DFT results

- amorphous InGaZnO4 (cooled at 3 K/ps), O atom (bonded to 2 In and 1 Ga at 1.83 to 2.12 Å), defect-free, quenched sample 5: HSE06 on r²SCAN geometries (remark: such values missed their lab check; a learned potential made the glass) ¹⁷O C_Q 4.16 MHz